{"formula": "hexagonal Pd2Ge", "sg": "#194", "case": "under 4.5 GPa pressure", "xc": "GGA-PBEsol", "density of states within about 0.2 eV of the Fermi level [states/eV per atom]": 0.499}
{"formula": "AlB7N8", "sg": "Imm2", "xc": "PBE+D3(BJ)", "volume [Å³ per atom]": 9.5}